First-principles data

| formula | space group | functional | remark | energy of formation [eV/atom] |
|---|---|---|---|---|
| Mo7Ag | P4/mmm | MACE-MPA-0 (machine-learned potential) | - | 0.3 |
| CaGeIn4O8 | R3m, #160 | PBEsol+D3(BJ) | doubtful: it includes the strain energy of another functional's geometry | -1.8 |
| CuTl2PSe2 | I-4m2 | PET-OMat-S (machine-learned potential) | - | -0.1 |
| BiInSnSe | P3m1, #156 | r²SCAN+rVV10 | - | -0.3 |